Simulation summary

According to r2SCAN-D4//ωB97X-D3(BJ), the gas-phase dissociation B(GeH3)Cl2 → BCl2 + GeH3 (remark: not checked against measurements) has a D_0 of 3.21 eV.
According to HSE06 on r2SCAN+rVV10 geometries, B1-phase Al0.75Sc0.25N with Zn occupying 2.08% and Si occupying 2.08% of cation sites (fully relaxed Al34Sc12SiZnN48 supercell, one special quasi-random structure) (remark: not checked against measurements) has a VBO vs. wurtzite phase, anion-site alignment of 0.91 eV and a conduction band edge position relative to the wurtzite conduction band edge, aligned at the anions of -0.72 eV.
According to PBE0-D3(BJ)//ωB97X-D3(BJ), the reaction HONO(g) → NO2(g) + H(g) (parent molecule: nitrous acid) (remark: not checked against measurements) has a D_0 of 3.04 eV.
According to rev-vdW-DF2, O2 adsorbed on the Rh(111) surface precovered with 3.0 × 10^14 CH2CHCH2/cm² (supercell area of 1.01 nm²) (remark: this method missed its lab check on clean surfaces) has an adsorption energy E_ads (negative = bound) of -1.86 eV.
At the transition-state theory on ωB97M-V//r2SCAN+rVV10 level, the reaction RuCpEt(CO)2 → RuC9H10O2* (in which the surface's Si-N bond parts; RuCpEt(CO)2 = dicarbonyl(cyclopentadienyl)(ethyl)ruthenium) at a full inhibitor layer of acetic acid (bound by AcOH + NH2* → C2H3O2* + NH3; 4.3 per nm²), less one molecule per cell, on amorphous Si3N4 with 4.3 NH2 and 4.3 NH per nm² (1.16 nm² cell, gas at 10 Pa) (remark: not checked against measurements; its edge-sharing tetrahedra may be unusually reactive; one patch of a glass that a learned potential made; the slab has a lower form; with estimated vibrations) shows an Arrhenius activation energy for reaction from the adsorbed state (250 °C) of 1.48 eV, a log10 of the surface reaction rate constant relative to the adsorbed state, k in s⁻¹, T = 250 °C of -3.2, a log10 k_r (reverse reaction, k_r in s⁻¹) at 250 °C of -1.1 and a lg(r_f / s⁻¹) per site, reverse reaction excluded, T = 250 °C of -9.0.
At the rev-vdW-DF2//r2SCAN+rVV10 level, the etch step (*O)3Si(OH) + HF(g) → (*O)3SiF + H2O(g) (HF replacing OH) on α-quartz SiO2(10-10) with 7.6 vicinal silanols per nm² (cell area 1.31 nm²) (remark: r2SCAN+rVV10 missed its lab check on barriers) shows an intrinsic activation barrier (referenced to the adsorbed reactants) of 1.19 eV, an E_TS (relative to separated reactants) of 0.56 eV and an activation energy of the reverse reaction starting from the adsorbed products of 1.25 eV.
At the ωB97M-V/SMD//B3LYP-D4 with no outer waters level, [HfCl(OH)(H2O)6]²⁺ dissolved in water (spin singlet, dodecahedral coordination) shows a Wiberg bond index (WBI) between Hf and Cl of 0.73, a WBI of the Hf–O(hydroxide) bond of 0.91, a lowest Hf–OH2 Wiberg bond index of 0.31 and a highest Wiberg bond index (WBI) between Hf and a coordinated water molecule of 0.37.
According to CCSD(T)//ωB97X-D3(BJ), the gas-phase dissociative electron attachment e⁻ + InH2(NMe2) → InH2⁻ + NMe2 (remark: not checked against measurements) has a thermodynamic threshold (T = 0 K) of 1.40 eV.